Simulation summary

## copper chromium oxide CuCr$_2$O$_7$ (C2/c, monoclinic)
r2SCAN+U results
remark: the magnetic order is undecided
largest atomic magnetic moment: 0.66 Bohr magnetons
saturation magnetization: 0.00 T
energetic preference for ferromagnetism over the lowest-lying alternative ordering: 0.0 meV per magnetic atom

## Hg$_2$IBr$_3$ (R-3, rhombohedral)
DFT-HSE06 results
calculated bandgap energy: 3.00 eV

## iron nickel phosphide FeNiP$_4$ (P2$_1$, monoclinic)
DFT-r2SCAN results
modulus of rigidity: 126 GPa
modulus of elasticity: 302 GPa

## Bi3Ni2TaO9 (P-3m1)
r2SCAN+U results
atomic volume: 12.6 A^3/atom

## Rb$_2$SbCl$_6$ (P4/mmm, tetragonal)
DFT-PBE results
formation energy per atom: -1.39 eV per atom

## Ta$_3$W$_4$Al intermetallic (Imm2, orthorhombic)
DFT-PBE results
ρ: 16.17 g/cc
crystal binding energy relative to isolated atoms: 7.72 eV per atom
D(E$_F$): 0.51 per eV per atom

## CrNbCl$_2$F$_4$ (C2/c, monoclinic)
r2SCAN+U results
current spin polarization along the optimal direction: 0.0 %
maximum altermagnetic spin splitting: 0.00 eV
average altermagnetic spin splitting: 0.000 eV

## Ni3S2 (Cmcm)
PBEsol+DMFT at 600 K with a fixed double counting results
magnetic-ion character at the poorer band edge in DMFT, set to 0 if gapless or if a wide band determines the gap: 0.0 %

## PbHfS3 (Pnma)
DFT-HSE06 results
calculated bandgap energy: 2.01 eV

## MnNiBi intermetallic (P4/nmm, tetragonal)
r2SCAN+rVV10 results
net spin moment: 1.48 μB per atom

## sodium lutetium niobium oxide NaLu$_2$NbO$_6$ (Pnnm, orthorhombic)
DFT-r2SCAN results
ρ: 6.98 g/cc
decomposition energy ΔE$_d$ (compound minus competing phases): 45 meV per atom
crystal binding energy relative to isolated atoms: 6.58 eV per atom

## lanthanum rhodium boride LaRh$_2$B$_2$ (Fddd, orthorhombic)
DFT-r2SCAN results
atomic volume: 15.1 A^3/atom